r2SCAN run on Cu (No. 225), H_i–S_Cu defect pair, 108-site supercell, 2.49 Å apart, sharing no host neighbours, H beside 5 Cu finished: offset Δr(S) from the lattice site = 0.48 Å